Simulation summary

WSTe (#160), +1% biaxial strain in the (0001) plane
functional: PBE+D3(BJ)
lattice constant a: 3.360 angstrom
c lattice constant: 19.20 angstrom
ρ: 9.118 g/cm^3
mean distance to the closest neighbouring atom: 2.529 angstrom
minimum first-shell distance around S: 2.433 angstrom
d_max from S to its first coordination shell: 2.433 angstrom

SrPd2As2 (#139)
functional: PET-MAD-S 1.6 (machine-learned potential)
remark: without LO-TO splitting
maximum zone-center phonon frequency (no LO-TO splitting): 192 1/cm

Pt2Ni6GeSi7 (#6), -3% biaxial strain in the (001) plane, other dimensions held
functional: SevenNet-0 (machine-learned potential)
strain energy: 27.49 meV per atom
⟨σ∥⟩ (tension positive): -12.10 GPa

Mg2ZrTiS6 (#146), -2% uniaxial strain along [11-20]
functional: PET-OMAD-S (machine-learned potential)
atomic volume: 19.5 Å3/atom

ZrMoCN (P3m1), +3% uniaxial strain along [0001]
functional: DFT-r2SCAN
density of states within about 0.2 eV of the Fermi energy: 0.724 states/eV per atom
average electron speed at the Fermi level: 3.101 10⁵ m/s
strain energy: 7.684 meV per atom
uniaxial stress (+ tensile, − compressive): 7.438 GPa

4H-CdTe (P63mc)
functional: revPBE+D3
directional harmonic mean hole mass ⟨1/mh*⟩⁻¹: 0.196 m_e
experimental value: CdTe (zincblende, F-43m): hole mass = 0.66 m_e (77 K)

ordered Ga0.5Al0.5P (#31)
functional: GFN1-xTB (tight binding)
atomic volume: 21.9 Å3/atom

Pb9Si (#160)
functional: DFT-PBEsol
atomic volume: 38.8 Å3/atom

Mg2ZnO3 (P63mc)
functional: rigid-ion Morse (force field)
energy difference ΔE with respect to the P3m1 arrangement having 33% dissimilar-atom pairs: -0.007 meV per atom

HfZrO4 (P-3m1)
functional: HSE06@PBE
calculated Eg (direct): 6.287 eV

K2LaV2O7 (#11)
functional: PBE+U
atomic volume: 13.5 Å3/atom

MoSb2 (Pnnm), +0.8% biaxial strain in the (001) plane
functional: DFT-PBEsol
remark: doubtful
density of states within about 0.2 eV of the Fermi energy: 1.032 states/eV per atom
⟨σ∥⟩ (tension positive): 1.252 GPa